DFT results

Formula; Case; Theory; Result
sphalerite-type CdTe; Ti interstitial; HSE; "nearest-neighbour Ti–Te distance, charge state +3 2.72 Å; nearest-neighbour Ti–Te distance, charge state +2 3.09 Å; nearest-neighbour Ti–Cd distance, charge state +1 3.00 Å"
alpha-MoTe2; Ti interstitial; r2SCAN+rVV10; "nearest-neighbour Ti–Te distance, charge state +2 2.77 Å; nearest-neighbour Ti–Mo distance, charge state 0 2.43 Å; nearest-neighbour Ti–Mo distance, charge state -1 2.60 Å; nearest-neighbour Ti–Mo distance, charge state -2 2.64 Å"